Simulation summary

When a surface Ga atom (bonded to 3 O, and to S of the adsorbate; level with the adsorbate-free surface's top heavy atom; one of 2 alike) beside reacted H2S (split into SH (on Ga) and H (on O)) on clean (010) surface of β-Ga2O3 (coverage = 0.73/nm2) is calculated with r²SCAN+rVV10 (remark: the surface is metastable, as it has a lower form; other products may be lower), the shortest Ga–O bond length is 1.77 Å, the d_max(Ga–O) is 1.87 Å and the substrate–adsorbate bond distance d(Ga–S) is 2.34 Å.